First-principles data

* 1T-zirconium(IV) sulfide, hole carriers: PBEsol on HSE06 bands + spin-orbit coupling conductivity mass at 300 K (a) 3.0 m_e, conductivity mass at 300 K (c) 0.33 m_e
* BaGa<sub>2</sub>Se<sub>4</sub> [Cccm]: r²SCAN+rVV10 mean phonon frequency (Ba) 81 cm-1, mean phonon frequency (Ga) 178 cm-1, mean phonon frequency (Se) 141 cm-1
* quartz-type boron phosphate [P3<sub>1</sub>21], temp. 300 K: DFT-r2SCAN median speed (heat carriers along the worst direction) 3.2 km/s, median lifetime (heat carriers along the worst direction) 5.8 ps
* calcium pyrovanadate (Ca<sub>2</sub>V<sub>2</sub>O<sub>7</sub>) [C2/m], hole carriers: HSE06 + spin-orbit coupling Seebeck coefficient at 300 K (doping 1e+18 per cm³) 731 μV/K, Seebeck coefficient at 300 K (doping 1e+19 per cm³) 533 μV/K, Seebeck coefficient at 300 K (doping 1e+20 per cm³) 337 μV/K, Seebeck coefficient at 300 K (doping 1e+21 per cm³) 157 μV/K